r²SCAN+rVV10 gives K₂AgEuCl₆ (R3̄m) an Ag 4d partial density of states at the Fermi level per eV per Ag atom of 0.56, a Eu 5d partial density of states at the Fermi level per eV per Eu atom of 0.015, a Eu 4f partial density of states at the Fermi level per eV per Eu atom of 1.88 and a Cl 3p partial density of states at the Fermi level per eV per Cl atom of 0.14.
r²SCAN predicts that Sr3Ir4Ge4 (I-43m) has a Bader partial charge averaged over Sr sites of 1.39 e, a Bader partial charge averaged over Ir sites of -1.07 e and a Bader partial charge averaged over Ge sites of 0.03 e.